Simulation summary

| Formula | Symmetry | Functional | Mean atomic volume [A^3/atom] |
|---|---|---|---|
| Ba10LaVO13 | P4mm | r2SCAN+U | 19.4 |